{"formula": "β-phase Si3N4(0001), clean and reconstructed", "case": "one impact of a neutral 50 eV Ar atom, incident along the normal, on a line that passes 1.78 Å from N 0.8 Å below the top and 0.46 Å from Si 1.9 Å below the top, slab at 0 K, at the moment of the greatest force on the projectile", "xc": "RPBE on r²SCAN geometries", "remark": "not checked against measurements; one trajectory, not a mean", "potential energy (relative to the slab at rest and the projectile far away) [eV]": 25.00}
{"formula": "Si(100)-(2×1) with F-saturated dimers (1 F on each dimer Si)", "case": "one impact of a neutral 50 eV Ar atom, incident along the normal, on a line that passes 1.28 Å from F 1.5 Å above the top and 1.26 Å from Si at the top, slab at 0 K, at the moment of the greatest force on the projectile", "xc": "r2SCAN", "remark": "not checked against measurements; one trajectory, not a mean", "potential energy (relative to the slab at rest and the projectile far away) [eV]": 19.64}
{"formula": "pristine amorphous Al2O3 surface", "case": "one impact of a neutral 15 eV Ar atom, incident along the normal, aimed at a point 0.1 Å from the middle of the widest gap between the top atoms, on a line that passes 0.60 Å from O 1.6 Å below the top and 1.78 Å from Al 1.7 Å below the top, slab at 0 K, at the moment of the greatest force on the projectile", "xc": "r²SCAN+rVV10 on r²SCAN geometries", "remark": "not checked against measurements; one trajectory, not a mean; a learned potential made the glass", "potential energy (relative to the slab at rest and the projectile far away) [eV]": 5.44}